Calculated properties

| Formula | Symmetry | System | Method | Result |
|---|---|---|---|---|
| PdTeO3 | P21/m | +2% biaxial strain in the (001) plane | N12 | calculated E_g^dir 0.982 eV |
| ZrSiS4 | I41/amd | at 4 GPa | HSE06 | calculated E_g^dir 2.823 eV |
| monoclinic Na4K2I5Cl | C2/m | +1.2% shear, axes [010] and [001] | PBEsol | calculated E_g^dir 3.419 eV |
| tetragonal MgAg2SiTe4 | I-42m | uniaxial [110] strain of -1.5% | HSE06 | calculated E_g^dir 1.395 eV; hole effective mass (harmonic mean over directions) 0.312 m_0; E_strain 0.992 meV/atom; applied uniaxial stress (σ > 0 for tension) -0.652 GPa |